- brucite (Mg(OH)$_2$): vdW-DF-cx lattice constant a 3.164 Å, lattice constant c 4.638 Å [experimental value: a = 3.147, c = 4.769 Å (brucite)]